HSE06 hybrid DFT gives CsPaO3 [Cmmm] a calculated electronic band gap of 4.8 eV.

r²SCAN+rVV10 predicts that Br3 Cs1 Pd1 [P2₁/c, No. 14] has an E_form of -1.1 eV per atom.

PBEsol energies in the five-frequency model gives a dilute solid solution of antimony in copper held at 365 °C and −1.5 GPa (remark: positive pressure is hydrostatic tension) an activation energy for solute diffusion of 1.80 eV.

DFT (PBE) predicts that Au1 Ga1 Pd1 Zn1 [P4/nmm, No. 129] has a volumetric mass density of 11.60 g/cm3, an energy above the convex hull of competing phases of 75 meV per atom, a cohesive energy per atom of 2.98 eV per atom and a DOS at EF of 0.36 per eV per atom.

r²SCAN+U predicts that Ag1 Cr1 Cs1 O5 [P2₁/m, No. 11] has a volume per atom of 18 Å3/atom.

PBEsol gives Ge: germanium with 1 As added and 2 Ge removed, in charge state +1, structure 2c0437 an energy change from the start of -0.18 eV.

r2SCAN meta-GGA gives ordered MgPtGe₀.₅Si₀.₅ [P2₁/m, No. 11] a volume per atom of 17 Å3/atom.

r²SCAN+rVV10 gives Ni3InN [Pm-3m] a volumetric mass density of 9.05 g/cm3, an energy above the convex hull of competing phases of -74 meV per atom, a cohesive energy per atom of 4.61 eV per atom and a DOS at EF of 0.30 per eV per atom.